DFT results

Zr3CO4 [C2/m] by r2SCAN+rVV10 -> net magnetization 0.00 μB/atom
Cd3IrO6 [Ia-3] by HSE06 -> calculated minimum direct energy gap 1.67 eV
VSi3C4 [P-43m], double counting: fixed, bands: r2scan, kelvin: 600 by r2SCAN+DMFT at 600 K with a fixed double counting, paramagnetic -> paramagnetic DMFT band gap 0.0 eV
titanium iron antimonide Ti$_{2}$FeSb$_{3}$ [P6$_{3}$/mmc] by r²SCAN -> net magnetization 0.00 μB/atom
scandium carbide Sc$_{5}$C$_{2}$ [P$\bar{3}$m1], no spin by r²SCAN -> volume per atom 18.8 A^3/atom
titanium nickel boride Ti$_{2}$NiB$_{2}$ [Cmmm], compare: mixture by LDA -> calculated E$_{g}$ (LDA) 0.00 eV
aluminum tin oxide AlSnO$_{2}$ [P2$_{1}$2$_{1}$2$_{1}$] by r2SCAN+rVV10 -> net magnetization 0.00 μB/atom
copper chromium titanium oxide CuCrTiO$_{4}$ [C2/m] by r2SCAN+U -> ΔH$_{f}$ -2.37 eV/atom
BaHgGe$_{2}$O$_{6}$ [P$\bar{1}$], no spin by r²SCAN -> ΔH$_{f}$ -1.85 eV/atom
BeV2O6 [P43212], (100) surface by r²SCAN -> γ$_{surf}$ 0.48 J m-2
BiOS [Cmce] by r2SCAN+rVV10 -> volume per atom 18.1 A^3/atom
potassium silver arsenide K$_{3}$Ag$_{3}$As$_{2}$ [R$\bar{3}$m] by r2SCAN+rVV10 -> ρ$_{calc}$ 4.56 g/cm3, formation energy with respect to competing phases -31 meV/atom, cohesive energy per atom 2.72 eV/atom